We ran revPBE on Ni8CoFe2Cr [P4/mmm] and found that its density of states within about 0.4 eV of the Fermi energy is 1.008 states/eV per atom, its spin polarization near EF is -14.13 % and its largest single-site spin moment (m_max) is 2.928 Bohr magnetons.
When Fe4NbSc [P-6m2] (at 7.5 GPa) is calculated with r²SCAN, the density of states within about 0.4 eV of the Fermi energy is 0.614 states/eV per atom, the spin polarization near EF is 5.41 % and the largest single-site spin moment (m_max) is 2.319 Bohr magnetons.
We ran GGA-PBEsol on MnFe2Ni9 [Cmmm] (+1.5% biaxial strain in the (100) plane) and found that its density of states within about 0.4 eV of the Fermi energy is 0.842 states/eV per atom, its spin polarization near EF is -35.87 %, its largest single-site spin moment (m_max) is 3.273 Bohr magnetons, its E(ε) − E(0) is 6.195 meV/atom and its direction-averaged in-plane stress σip (positive for tension) is 6.130 GPa.
We ran GGA-PBEsol on NbTi2ZrSi8 [Pmm2] and found that its density of states within about 0.4 eV of the Fermi energy is 0.354 states/eV per atom.
When NiCoCu4Al6 [P2/m] is calculated with GGA-PBEsol, the density of states within about 0.4 eV of the Fermi energy is 0.312 states/eV per atom.
When HfZrV2S8 [P2/m] (no spin) is calculated with PBE+D3(BJ) (remark: doubtful), the density of states within about 0.4 eV of the Fermi energy is 0.576 states/eV per atom.
We ran r²SCAN on Si8C7Ge [Pm] (+2.25% uniaxial strain parallel to [001]) and found that its density of states within about 0.4 eV of the Fermi energy is 0.078 states/eV per atom.
When ordered W0.5Mo0.5Se0.75Te1.25 [Pm] (+1.12% [100]/[010] shear strain) is calculated with PBE+D3(BJ), the density of states within about 0.4 eV of the Fermi energy is 0.316 states/eV per atom, the E(ε) − E(0) is 0.501 meV/atom and the τ_shear is 0.625 GPa.
When Chevrel-phase Mo6NaSe8 ((10-10) plane strained biaxially by +1%) is calculated with vdW-DF-cx, the density of states within about 0.4 eV of the Fermi energy is 0.536 states/eV per atom.
When Fe6LiGe3Si [R3m] (-1.2% uniaxial strain parallel to [0001]) is calculated with GGA-PBEsol, the density of states within about 0.4 eV of the Fermi energy is 0.770 states/eV per atom, the spin polarization near EF is -40.58 % and the largest single-site spin moment (m_max) is 1.831 Bohr magnetons.
When TaLi2O2 [C2/m] (lattice fixed to that of Li2VO2) is calculated with GGA-PBE, the density of states within about 0.4 eV of the Fermi energy is 0.208 states/eV per atom.
When WPO5 [Pnma] is calculated with GGA-PBEsol (remark: doubtful), the density of states within about 0.4 eV of the Fermi energy is 0.366 states/eV per atom.
When VTiTaHfSi8 [Cm] (-1% uniaxial strain parallel to [010]) is calculated with GGA-PBEsol, the density of states within about 0.4 eV of the Fermi energy is 0.446 states/eV per atom, the E(ε) − E(0) is 0.986 meV/atom and the uniaxial stress (tension positive) is -2.048 GPa.
When Al2Ta3Ti3C4 [P3m1] is calculated with GGA-PBEsol, the density of states within about 0.4 eV of the Fermi energy is 0.316 states/eV per atom.
When W2MoReS8 [P3m1] (at 4 GPa) is calculated with PBE+D3(BJ), the density of states within about 0.4 eV of the Fermi energy is 0.238 states/eV per atom.
We ran r²SCAN on NaMnVF6 [P42nm] (+0.5% biaxial strain in the (001) plane) (remark: doubtful: the run may have ended in a false, metastable or unconverged electronic or spin state) and found that its density of states within about 0.4 eV of the Fermi energy is 0.361 states/eV per atom and its spin polarization near EF is 100 %.